Calculated properties

- Fe1 K1 O3 (space group Pm3̄m): DFT (r2SCAN) (remark: doubtful) formation energy per atom -1.3 eV/atom
- Mg3In2O6 (space group R3m): DFT (PBEsol) computed lowest direct band-gap energy E_dir 1.621 eV
- B1 Cu1 Ge1 S4 (space group I4̄): DFT (PBEsol) volume per atom 18 A^3/atom
- Ca2NiN2 (space group I4/mmm), +2.4% shear strain between [001] and [110]: AM05 magnetization M 0.0 μB per atom